Calculated properties

solid Zn(1,1,1,5,5,5-hexafluoroacetylacetonate)2, molecular solid, space group C2/c, 4 f.u. per primitive cell, ordered approximation to the disordered crystal by PBE0-D4//rev-vdW-DF2 (remark: the same calculation in rev-vdW-DF2 missed its lab check on differences between like compounds; melting and decomposition are ignored; this method overstates metal-organics' vapor pressures, on average over tenfold) -> log10(p$_{vap}$/Pa) at 25 °C 1.8
solid Al2(C12H18N2O2)(Me)4 (C12H18N2O2 has SMILES CC([O-])=CC(C)=NCCN=C(C)C=C(C)[O-]), molecular crystal, sp. gr. P-1, Z(primitive) = 1 by r2SCAN-D4//rev-vdW-DF2 (remark: the same calculation in rev-vdW-DF2 missed its lab check on differences between like compounds; melting and decomposition are ignored; this method overstates metal-organics' vapor pressures, on average over tenfold; a very soft mode may overstate the entropy and pressure) -> log10(p$_{vap}$/Pa) at 150 °C 2.1, log10(p$_{vap}$/Pa) at 200 °C 4.0, log10(p$_{vap}$/Pa) at 250 °C 5.5
solid Cr(C10H14O)(CO)3 (C10H14O has SMILES CCOCCc1ccccc1), crystalline molecular solid, P21/c symmetry, primitive-cell Z = 4 by PBE0-D4//rev-vdW-DF2 (remark: the same calculation in rev-vdW-DF2 missed its lab check on differences between like compounds; melting and decomposition are ignored; this method overstates metal-organics' vapor pressures, on average over tenfold) -> log10(p$_{vap}$/Pa) at 25 °C -1.9, log10(p$_{vap}$/Pa) at 100 °C 1.9, log10(p$_{vap}$/Pa) at 150 °C 3.7, log10(p$_{vap}$/Pa) at 200 °C 5.1, T$_{sub}$(P$_{vap}$ = 1 Torr) 378 K
solid Mg2(C8H11N2)2(tBu)2 (C8H11N2 has SMILES CC(C)N=Cc1ccc[n-]1), molecular crystal, sp. gr. P-1, Z(primitive) = 1 by PBE0-D4//rev-vdW-DF2 (remark: the same calculation in rev-vdW-DF2 missed its lab check on differences between like compounds; melting and decomposition are ignored; this method overstates metal-organics' vapor pressures, on average over tenfold) -> log10(p$_{vap}$/Pa) at 25 °C -4.3, log10(p$_{vap}$/Pa) at 125 °C 1.6, log10(p$_{vap}$/Pa) at 175 °C 3.6, log10(p$_{vap}$/Pa) at 225 °C 5.2, T$_{sub}$(P$_{vap}$ = 1 Torr) 410 K
solid C9H20BN (SMILES [BH3-][N+]12CCCCC1CCCC2), Pnma molecular crystal, 4 f.u. per primitive cell by r2SCAN+rVV10//rev-vdW-DF2 (remark: the same calculation in rev-vdW-DF2 missed its lab check on differences between like compounds; melting and decomposition are ignored) -> log10(p$_{vap}$/Pa) at 25 °C -1.4, log10(p$_{vap}$/Pa) at 50 °C -0.1, log10(p$_{vap}$/Pa) at 100 °C 1.9, log10(p$_{vap}$/Pa) at 150 °C 3.4, T$_{sub}$(P$_{vap}$ = 1 Torr) 379 K
solid Fe(C10H12O)(CO)3 (C10H12O has SMILES CC(=O)C=CC1=CCCC=C1), crystalline molecular solid, P21/c symmetry, primitive-cell Z = 4 by rev-vdW-DF2 (remark: this method missed its lab check on differences between like compounds; melting and decomposition are ignored; this method overstates metal-organics' vapor pressures, on average over tenfold; this functional's sublimation energies depend on the pseudopotentials) -> log10(p$_{vap}$/Pa) at 25 °C -2.4, log10(p$_{vap}$/Pa) at 75 °C 0.4, log10(p$_{vap}$/Pa) at 125 °C 2.5, log10(p$_{vap}$/Pa) at 175 °C 4.1, T$_{sub}$(P$_{vap}$ = 1 Torr) 388 K
solid Ir(C5Me5)(cod), P21/c molecular solid, 4 f.u. in each primitive cell, hypothetical packing borrowed from the analogous cobalt compound by r2SCAN+rVV10//rev-vdW-DF2 (remark: the same calculation in rev-vdW-DF2 missed its lab check on differences between like compounds; melting and decomposition are ignored) -> log10(p$_{vap}$/Pa) at 25 °C -3.3, log10(p$_{vap}$/Pa) at 75 °C -0.4, log10(p$_{vap}$/Pa) at 125 °C 1.7, log10(p$_{vap}$/Pa) at 175 °C 3.3, T$_{sub}$(P$_{vap}$ = 1 Torr) 411 K
solid Co(C7H10N2)2(C8H5F3NO)2 (C7H10N2 has SMILES CN(C)c1ccncc1, C8H5F3NO has SMILES [O-]C(=Cc1ccccn1)C(F)(F)F), molecular crystal, sp. gr. P-1, Z(primitive) = 1 by rev-vdW-DF2 (remark: this method missed its lab check on differences between like compounds; melting and decomposition are ignored; this method overstates metal-organics' vapor pressures, on average over tenfold; a free molecule has an imaginary mode; a very soft mode may overstate the entropy and pressure; this functional's sublimation energies depend on the pseudopotentials) -> log10(p$_{vap}$/Pa) at 25 °C -17.1, log10(p$_{vap}$/Pa) at 275 °C 0.6, log10(p$_{vap}$/Pa) at 325 °C 2.3, log10(p$_{vap}$/Pa) at 375 °C 3.8, T$_{sub}$(P$_{vap}$ = 1 Torr) 591 K
solid Ga(hfac)(Me)2, molecular lattice, sp. gr. I41/a, primitive-cell Z = 8, hypothetical packing borrowed from the In congener, ordered version of a disordered structure by rev-vdW-DF2 (remark: this method missed its lab check on differences between like compounds; melting and decomposition are ignored; this method overstates metal-organics' vapor pressures, on average over tenfold; this functional's sublimation energies depend on the pseudopotentials) -> log10(p$_{vap}$/Pa) at -75 °C -0.8, log10(p$_{vap}$/Pa) at -25 °C 2.7, log10(p$_{vap}$/Pa) at 25 °C 5.1, T$_{sub}$(P$_{vap}$ = 1 Torr) 238 K
solid C12H24B2O4 (SMILES CC1(C)OB(B2OC(C)(C)C(C)(C)O2)OC1(C)C), molecular solid, space group P21/c, 2 f.u. per primitive cell, ordered approximation to the disordered crystal by PBE0-D4//rev-vdW-DF2 (remark: the same calculation in rev-vdW-DF2 missed its lab check on differences between like compounds; melting and decomposition are ignored; a very soft mode may overstate the entropy and pressure) -> log10(p$_{vap}$/Pa) at 25 °C 0.9, log10(p$_{vap}$/Pa) at 75 °C 3.1, log10(p$_{vap}$/Pa) at 125 °C 4.8, log10(p$_{vap}$/Pa) at 175 °C 6.0, T$_{sub}$(P$_{vap}$ = 1 Torr) 323 K
solid Fe(C10H14O2)(CO)3 (C10H14O2 has SMILES CC(=O)OC1=CC(C)(C)CC=C1), molecular crystal, space group P-1, 2 formula units per primitive cell by rev-vdW-DF2 (remark: this method missed its lab check on differences between like compounds; melting and decomposition are ignored; this method overstates metal-organics' vapor pressures, on average over tenfold; this functional's sublimation energies depend on the pseudopotentials) -> log10(p$_{vap}$/Pa) at 25 °C -0.9, log10(p$_{vap}$/Pa) at 75 °C 1.6, log10(p$_{vap}$/Pa) at 125 °C 3.5, T$_{sub}$(P$_{vap}$ = 1 Torr) 360 K
solid Cr(C7H5N)2 (C7H5N has SMILES N#Cc1ccccc1), crystalline molecular solid, P21/c symmetry, primitive-cell Z = 4 by r2SCAN-D4//rev-vdW-DF2 (remark: the same calculation in rev-vdW-DF2 missed its lab check on differences between like compounds; melting and decomposition are ignored; this method overstates metal-organics' vapor pressures, on average over tenfold) -> log10(p$_{vap}$/Pa) at 25 °C -3.8, log10(p$_{vap}$/Pa) at 125 °C 1.2, log10(p$_{vap}$/Pa) at 175 °C 2.9, log10(p$_{vap}$/Pa) at 225 °C 4.2, T$_{sub}$(P$_{vap}$ = 1 Torr) 423 K
solid Ga2(C7H17N2O)2(Me)4 (C7H17N2O has SMILES CN(C)CC([O-])CN(C)C), molecular crystal, space group P-1, 1 formula unit per primitive cell, hypothetical, built from the In analogue's crystal structure with In swapped out, one ordered configuration of a disordered crystal by rev-vdW-DF2 (remark: this method missed its lab check on differences between like compounds; melting and decomposition are ignored; this method overstates metal-organics' vapor pressures, on average over tenfold; this functional's sublimation energies depend on the pseudopotentials) -> log10(p$_{vap}$/Pa) at 25 °C -2.3, log10(p$_{vap}$/Pa) at 75 °C 0.5, log10(p$_{vap}$/Pa) at 125 °C 2.5, log10(p$_{vap}$/Pa) at 175 °C 4.1, T$_{sub}$(P$_{vap}$ = 1 Torr) 387 K
solid Cr(C12H18)(CO)3 (C12H18 has SMILES Cc1c(C)c(C)c(C)c(C)c1C), molecular lattice, primitive orthorhombic, sp. gr. Pbca, Z = 8 by r2SCAN-D4//rev-vdW-DF2 (remark: the same calculation in rev-vdW-DF2 missed its lab check on differences between like compounds; melting and decomposition are ignored; this method overstates metal-organics' vapor pressures, on average over tenfold) -> log10(p$_{vap}$/Pa) at 25 °C -3.2, log10(p$_{vap}$/Pa) at 125 °C 1.7, log10(p$_{vap}$/Pa) at 175 °C 3.3, log10(p$_{vap}$/Pa) at 225 °C 4.5, T$_{sub}$(P$_{vap}$ = 1 Torr) 411 K
solid V(C11H21Si2)2 (C11H21Si2 has SMILES C[Si](C)(C)c1cc[c-]([Si](C)(C)C)c1), crystalline molecular solid, C2/c symmetry, primitive-cell Z = 2 by rev-vdW-DF2 (remark: this method missed its lab check on differences between like compounds; melting and decomposition are ignored; this method overstates metal-organics' vapor pressures, on average over tenfold; this functional's sublimation energies depend on the pseudopotentials) -> log10(p$_{vap}$/Pa) at 25 °C -5.1, log10(p$_{vap}$/Pa) at 100 °C -0.4, log10(p$_{vap}$/Pa) at 150 °C 1.8, log10(p$_{vap}$/Pa) at 200 °C 3.5, T$_{sub}$(P$_{vap}$ = 1 Torr) 432 K
solid Cu(C11H19O2)(C8H18Si2) (C11H19O2 has SMILES CC(C)CC(=O)C=C([O-])C(C)(C)C, C8H18Si2 has SMILES C[Si](C)(C)C#C[Si](C)(C)C), crystalline molecular solid, P21/c symmetry, primitive-cell Z = 4 by r2SCAN-D4//rev-vdW-DF2 (remark: the same calculation in rev-vdW-DF2 missed its lab check on differences between like compounds; melting and decomposition are ignored; this method overstates metal-organics' vapor pressures, on average over tenfold; a very soft mode may overstate the entropy and pressure) -> log10(p$_{vap}$/Pa) at 25 °C -1.5, log10(p$_{vap}$/Pa) at 75 °C 1.6
Mn(C$_{11}$H$_{12}$N)(CO)$_{3}$ (solid), crystalline molecular solid, P-1 symmetry, primitive-cell Z = 2 by PBE0-D4//rev-vdW-DF2 (remark: the same calculation in rev-vdW-DF2 missed its lab check on differences between like compounds; melting and decomposition are ignored; this method overstates metal-organics' vapor pressures, on average over tenfold) -> log10(p$_{vap}$/Pa) at 25 °C -0.1, log10(p$_{vap}$/Pa) at 75 °C 2.3, log10(p$_{vap}$/Pa) at 125 °C 4.1, log10(p$_{vap}$/Pa) at 175 °C 5.5, T$_{sub}$(P$_{vap}$ = 1 Torr) 343 K
solid Sr(C5Me5)2(thf)2, crystalline molecular solid, C2/c symmetry, primitive-cell Z = 4 by r2SCAN-D4//rev-vdW-DF2 (remark: the same calculation in rev-vdW-DF2 missed its lab check on differences between like compounds; melting and decomposition are ignored; this method overstates metal-organics' vapor pressures, on average over tenfold) -> log10(p$_{vap}$/Pa) at 25 °C -8.5, log10(p$_{vap}$/Pa) at 225 °C 2.4, log10(p$_{vap}$/Pa) at 275 °C 3.9, log10(p$_{vap}$/Pa) at 325 °C 5.1, T$_{sub}$(P$_{vap}$ = 1 Torr) 490 K
solid Tl(diglyme)(hfac), molecular crystal, space group Pnma, 4 formula units per primitive cell by r2SCAN-D4//rev-vdW-DF2 (remark: the same calculation in rev-vdW-DF2 missed its lab check on differences between like compounds; melting and decomposition are ignored; this method overstates metal-organics' vapor pressures, on average over tenfold; a very soft mode may overstate the entropy and pressure) -> log10(p$_{vap}$/Pa) at 25 °C -2.9, log10(p$_{vap}$/Pa) at 75 °C 0.1, log10(p$_{vap}$/Pa) at 125 °C 2.2, log10(p$_{vap}$/Pa) at 175 °C 3.9, T$_{sub}$(P$_{vap}$ = 1 Torr) 396 K
solid C6H20N4Si (SMILES CN(C)N[Si](C)(C)NN(C)C), crystalline molecular solid, P-1 symmetry, primitive-cell Z = 2 by PBE0-D4//rev-vdW-DF2 (remark: the same calculation in rev-vdW-DF2 missed its lab check on differences between like compounds; melting and decomposition are ignored) -> log10(p$_{vap}$/Pa) at -25 °C 1.8